Simulation summary

| Compound | Space group | System | Functional | Remark | Result | expt. |
|---|---|---|---|---|---|---|
| ordered Mg<sub>0.2</sub>Hg<sub>0.8</sub>S | #119 | (118) facet | r2SCAN+rVV10 | - | surface energy per unit area 0.48 J/m² | - |
| CaAgO<sub>2</sub> | #12 | - | hybrid DFT (HSE06) | - | theoretical E<sub>gap</sub> 0.56 eV | - |
| In<sub>3</sub>AsTe<sub>3</sub> | #8 | neutral Te monovacancy | r2SCAN+rVV10 | - | total magnetic moment difference (cell with one vacancy minus perfect cell) 0.00 Bohr magnetons | - |
| Cu2HgGeTe2S2 | C2 | neutral Cu vacancy, Cu-rich | r2SCAN+rVV10 | - | ΔE<sub>f</sub> 0.17 eV | - |
| Ti<sub>2</sub>IrGa<sub>3</sub> | #194 | (10-10) facet | DFT (r2SCAN) | on (10−10), with the saddle 0.28 eV below the gas | E<sub>a</sub>(H<sub>2</sub>(g) dissociative adsorption, r2SCAN) 0 eV | - |
| Ga<sub>2</sub>AlTe<sub>3</sub> | #12 | - | vdW-DF3-opt2 | - | magnetic moment 0.00 μB per atom | - |
| LaSeS<sub>5</sub> | #1 | - | r2SCAN+rVV10 | - | theoretical density 3.41 g/cc; formation energy ΔE<sub>cp</sub> relative to the most competing phases 218 meV atom⁻¹; cohesive energy 3.91 eV atom⁻¹ | - |
| Fe<sub>3</sub>Ni<sub>3</sub>B<sub>2</sub> | #4 | (111) facet | DFT (r2SCAN) | - | surface energy per unit area 2.43 J/m² | - |
| eta2-CuAl | - | (10-1) facet | r2SCAN+rVV10 | - | surface energy per unit area 1.66 J/m² | - |
| KCuHfS<sub>3</sub> | #63 | - | r2SCAN+rVV10 | - | formation energy per atom -1.50 eV atom⁻¹ | - |
| Sc<sub>2</sub>TeO<sub>6</sub> | #136 | - | DFT (r2SCAN) | - | magnetic moment 0.00 μB per atom | - |
| ScTaRu<sub>2</sub> | #225 | - | DFT (PBEsol) | - | shear modulus 109 GPa; Young's modulus of elasticity 281 GPa | - |
| Ag2CdGeTeSe3 | P1 | (101) surface | r2SCAN+rVV10 | - | surface energy per unit area 0.42 J/m² | - |
| ZrTaSi | #139 | - | DFT (r2SCAN) | - | bulk elastic modulus 162 GPa | - |
| SrPdTeO6 | P312 | Pd on Te's site | r2SCAN, against HSE06's band edges | - | donor ionization energy 2.58 eV; acceptor ionisation energy (E<sub>A</sub> − E<sub>V</sub>) 1.68 eV; deepest defect transition level, from the nearer of the VBM and CBM 1.68 eV | - |
| rock-salt VC | Fm-3m | - | DFT (r2SCAN) | - | formation energy per atom -0.54 eV atom⁻¹ | formation enthalpy = -100.8 kJ/mol, or -0.5224 eV/atom (cubic, 298 K) |